HSE06 gives a vacancy–silicon defect pair (V_Ga–Si_Ga) in zinc-blende GaP in F4̄3m (charge -1, spin 1/2, about C1 symmetry, nucleus: P with 4 Ga at 2.36 to 2.38 Å, 3.84 Å from the atom with the most spin, the lower in isotropic coupling's size of 2 such) (remark: the isotropic part lacks core polarization) a ³¹P Fermi contact hyperfine constant of 38.7 MHz and an anisotropic part of the ³¹P hyperfine tensor, (A∥ − a_iso)/2 of 16.6 MHz.